Simulation summary

Calculations on the elementary step MoOCl3* + * → MoCl3* + O* on Mo(110) with harmonic transition-state theory on optB88-vdW//rev-vdW-DF2 (remark: the same calculation in rev-vdW-DF2 missed its lab check on barriers; it probably has a faster way to split; further bonds break past the saddle) yield a log10 k_f(200 °C) in s⁻¹ of 7.0, a log10 k_f(300 °C) in s⁻¹ of 8.0, a log10 k_f(400 °C) in s⁻¹ of 8.7, a log10(k_rev/s⁻¹) at 300 °C, per site at unit coverages of 8.6 and a log10 of the reaction probability per incident gas molecule at 300 °C of 0.0.
With harmonic transition-state theory on optB88-vdW//rev-vdW-DF2, we obtain for Ru(0001): C2H2* → 2 CH* (remark: the same calculation in rev-vdW-DF2 missed its lab check on barriers) a log10 k_f(200 °C) in s⁻¹ of 5.0, a log10 k_f(300 °C) in s⁻¹ of 6.4, a log10 k_f(400 °C) in s⁻¹ of 7.3, a log10(k_rev/s⁻¹) at 300 °C, per site at unit coverages of 2.0 and a log10 of the reaction probability per incident gas molecule at 300 °C of 0.0.